Computed values

We ran r2SCAN on MnVB6 [Cm] and found that its bulk elastic modulus is 255 GPa.
We ran r2SCAN on ordered CuCNSe0.5S0.5 [Pm, No. 6] and found that its orientationally averaged effective hole mass (harmonic average) is 0.613 m_e.
When a (100) thin film of Ti-Nb-Ga compound TiNb2Ga2 (ca. 14 Å thick, in the ordered crystal's own setting, outermost Ga sites occupied by Al) is calculated with r2SCAN, the average DOS within approximately ±0.2 eV of the Fermi level is 0.568 states/eV per atom, the degree of spin polarisation around E_F is -1.55 % and the highest spin magnetic moment among all atomic sites is 0.656 Bohr magnetons.
We ran HSE06 on the (10-10) surface of CdZn2Se3 [P31m] (18.4 Å film) and found that its theoretical bandgap is 2.3 eV.